DFT results

At the r²SCAN level, NiPd4Cu (space group P-3m1, #164) shows a crystal density of 10.94 g cm⁻³, an energy relative to the most stable decomposition products of 11 meV atom⁻¹, a cohesive energy Ec of 4.20 eV atom⁻¹ and an electronic density of states at the Fermi level N(EF) of 0.55 per eV per atom. At the r²SCAN+rVV10 level, VSb2I2 (space group P-3m1, #164) shows a formation energy per atom of -0.48 eV atom⁻¹. At the r²SCAN+rVV10 level, BaCN2 (space group I4/mcm, #140) shows a mean atomic volume of 16.1 Å³ per atom. At the r²SCAN level, Hf6BiN2 (space group C2221) shows a formation energy per atom of -0.98 eV atom⁻¹.